Calculated properties

* ZnSbP [Pna21, orthorhombic], non-spin-polarized: r2SCAN+rVV10 volume 25 Å^3/atom